Calculated properties

| formula | space group | functional | result | experiment |
|---|---|---|---|---|
| K2MnSnTe4 | I-42m | r²SCAN+rVV10 | crystal density 4.76 g/cm³; E_compound − E_competing phases -9 meV per atom; crystal binding energy relative to isolated atoms 3.14 eV/atom | - |
| GdNbVN4 (gadolinium niobium vanadium nitride) | Cmc2_1 | DFT (r2SCAN) | crystal density 7.47 g/cm³; crystal binding energy relative to isolated atoms 6.21 eV/atom | - |
| CaY2Se4 | Fd-3m | r²SCAN+rVV10 | crystal density 4.17 g/cm³; E_compound − E_competing phases 69 meV per atom; crystal binding energy relative to isolated atoms 5.27 eV/atom | CaY2Se4 (Yb3Se4 type): density 4.47 g/cm³ (X-ray) |
| La3NbSn2Sb3 (lanthanum niobium tin antimonide) | P6_3/mcm | DFT (r2SCAN) | crystal density 7.35 g/cm³; E_compound − E_competing phases 169 meV per atom; crystal binding energy relative to isolated atoms 4.49 eV/atom; N(E_F) 0.44 per eV per atom | - |
| Mg3Au2In4 intermetallic | I4/mmm | DFT-PBE | crystal density 7.59 g/cm³; E_compound − E_competing phases 12 meV per atom; crystal binding energy relative to isolated atoms 2.50 eV/atom; N(E_F) 0.41 per eV per atom | - |
| monoclinic KClO3 | P21/m | DFT-PBE | crystal density 2.15 g/cm³; E_compound − E_competing phases 65 meV per atom; crystal binding energy relative to isolated atoms 3.07 eV/atom | density 2.32 g/cm³ (monoclinic) |
| Li2CrO3 (lithium chromium oxide) | Ama2 | r²SCAN+U | crystal density 3.19 g/cm³; E_compound − E_competing phases 26 meV per atom | - |
| half-Heusler TiIrAs | - | DFT (r2SCAN) | crystal density 10.18 g/cm³; E_compound − E_competing phases -85 meV per atom; crystal binding energy relative to isolated atoms 5.86 eV/atom | - |